Calculated properties

Ba₀.₇₅Ca₀.₂₅F₂ [Pnma], random solid solution | DFT-r2SCAN | mixing energy 27.2 meV atom⁻¹ | enthalpic interaction parameter 0.435 eV per shared site | crystal density 5.01 g/cm^3 | (V − V_Vegard)/V_Vegard 2.0 %
wurtzite AlN [P6₃mc], (O_N–Va_N) defect complex | PBE0 | double donor level (+2/+1) above Ev 3.87 eV | donor level (+1/0) above Ev 4.29 eV | acceptor level (0/−1) above Ev 5.06 eV | double acceptor level (−1/−2) above Ev 5.56 eV
In₃AlN₄ [Cm], Si_Al center, μi fixed by the host's decomposition phases | r2SCAN with HSE06 band edges | defect formation energy with EF halfway between the VBM and CBM -0.51 eV
monoclinic double perovskite Sr₂ScNbO₆, (010) facet, top layer 2 O, then Sr₂ScNbO₂, from the bulk band edges | DFT-r2SCAN | IP 6.6 eV
Al₂MoO₆ [P4₂/mnm], Alᵢ center | r2SCAN with HSE06 band edges (remark: further charges may be stable) | ZPL (h⁺ capture at q = +2) 1.49 eV | reorganization energy for hole capture by the q = +2 defect 0.86 eV | ⟨ħω⟩ (h⁺ capture, initial q = +2) 82 meV | lower limit on the Huang–Rhys factor for hole capture by a center of charge +2 10.6 | ΔEb (classical, nonradiative hole capture, q = +2) 0.11 eV
YCr6Ge6 [Amm2], (010) surface, ending in 2 Ge over 2 Cr and, on the other side, ending in YCr2Ge2 over 2 Ge | DFT-r2SCAN | average surface energy 1.25 J m⁻² | mean tensile surface stress τ (in-plane average) 0.4 N/m
quartz (SiO₂) [P3₂21], Va_Si center | DFT-HSE06 | metastable acceptor level (0/−1) above Ev 4.34 eV | metastable acceptor level (0/−1) below Ec 3.44 eV
Cd₂GeP₄ [Pnma], pair of Cd_Ge and Ge_Cd antisite defects, charge: 0 | DFT-r2SCAN | site-exchange energy for two neighboring atoms 1.92 eV
YHfRh₂ [P4/mmm], (100) facet, top layer a half-occupied layer of Rh, then YHf | DFT-r2SCAN | directionally averaged tensile surface stress 0.6 N/m
Heusler Ni₂TiGa [Fm3̄m], (111) facet, top layer a half-occupied layer of Ga, then Ni | DFT-r2SCAN | directionally averaged tensile surface stress 1.8 N/m
SrCo₂Sn₈ [Cccm], (010) facet, top layer 2 Sn, then Sn | DFT-r2SCAN | E_vac − EF 4.2 eV
BiPdTe [P2₁3], (111) facet, top layer a half-occupied layer of Te, then Bi | r2SCAN+rVV10 | E_vac − EF 4.8 eV
CsNa₂BO₃ [Pmmn], (011) facet, top layer CsNa, then O, from the bulk band edges | DFT-r2SCAN | IP 2.9 eV
SrAl₄O₇ [C2/c], (100) facet, top layer a half-occupied layer of SrO, then AlO₂, from the bulk band edges | DFT-HSE06 | IP 6.2 eV
Y₂(CN₂)₃ [R3̄c], P_N center | DFT-HSE06 (remark: further charges may be stable) | transition level (−2/−4) above Ev 5.14 eV | transition level (−2/−4) below Ec 0.08 eV
wurtz-stannite Cu₂CdSnS₄, Al_Sn center | DFT-HSE06 | acceptor level (0/−1) above Ev 0.07 eV | acceptor level (0/−1) below Ec 1.06 eV
WMoS4 [Amm2], interstitial Mo | r2SCAN+rVV10 with HSE06 band edges | double donor level (+2/+1) above Ev 0.27 eV | double donor level (+2/+1) below Ec 1.26 eV | donor level (+1/0) above Ev 0.95 eV | donor level (+1/0) below Ec 0.58 eV | acceptor level (0/−1) above Ev 1.27 eV | acceptor level (0/−1) below Ec 0.26 eV
SrAu₂SiSe₄ [I222], (001) facet, top layer 2 Se, then SrAu₂Si, from the bulk band edges | r2SCAN+rVV10 | EA 4.5 eV
ZnGa₂Se₄ [P4̄2m], self-trapped electron polaron | DFT-r2SCAN (remark: no self-trapped carrier was found) | E_trap 0.00 eV
La₃Ni₄P₄O₂ [I4/mmm], (1114) facet, top layer P, then LaNi₂P | DFT-r2SCAN | E_vac − EF 3.4 eV
Cu3Co(PO4)4 [Pm], (010) surface, ending in 2 O over CuCoP2O4 | DFT-r2SCAN | E_vac − EF 8.2 eV
Pb3GeO5 [P21], Ge vacancy | r2SCAN with HSE06 band edges | number of unpaired electrons in the +3 charge state 1 | number of unpaired electrons in the +2 charge state 0.00 | number of unpaired electrons in the 0 charge state 0.00 | number of unpaired electrons in the -1 charge state 1 | number of unpaired electrons in the -2 charge state 0.00 | number of unpaired electrons in the -4 charge state 0.00
CdZn₄Se₅ [I4̄m2], Se_Zn center, atomic position 4e: 0, 0, 0.2 | r2SCAN with HSE06 band edges (remark: further charges may be stable) | PL FWHM (300 K, electron capture, initial charge +1) 0.39 eV
CaAlSiH [P3m1], (101̄0) facet, top layer AlH, then Si and, on the other side, top layer Ca, then Si | DFT-r2SCAN | average surface energy 0.96 J m⁻² | empty surface state depth below EC 0.31 eV | mean tensile surface stress τ (in-plane average) 1.5 N/m